Calculated properties

| crystal | space group | case | theory | remark | theoretical band gap [eV] | lab value |
|---|---|---|---|---|---|---|
| Ni₃Pt₂CoFe₆ | P4mm | - | DFT (PBEsol) | - | 0.00 | - |
| GeBr₂ | P3̄m1 | - | hybrid DFT (HSE06) | - | 2.98 | - |
| Cu₂PuSi₂ | I4/mmm | - | DFT (PBEsol) | - | 0.00 | - |
| PtV₈ | I4/mmm | - | DFT (PBEsol) | - | 0.00 | - |
| MnLi₂Cl₄ | I4̄2m | (001)-plane biaxial strain: +2.4% | DD-r²SCANH | - | 7.86 | - |
| ZrTaSr₂O₆ | R3̄ | using the Ca₂TaZrO₆ cell parameters | OFR2 | - | 0.00 | - |
| Ag₂CaSi₂ | I4/mmm | (100)-plane biaxial strain: +2.4% | hybrid DFT (HSE06) | - | 0.00 | - |
| C₁₈H₁₈Cl₂N₂O₂ | P1̄ | (010)-plane biaxial strain: -1% | B3PW91 | - | 4.28 | - |
| PtTa | Pmma | - | hybrid DFT (HSE06) | - | 0.00 | PtTa (phase not stated): band gap = 0 eV (a metal, no gap) |
| HgTeSe₂ | C2/m | - | rev-vdW-DF2 | doubtful | 0.21 | - |
| Ca₂CdPBi | Cmc2₁ | - | hybrid DFT (HSE06) | - | 0.79 | - |
| ZnSr₂H₆ | I4/mmm | - | DFT (r2SCAN) | - | 1.79 | - |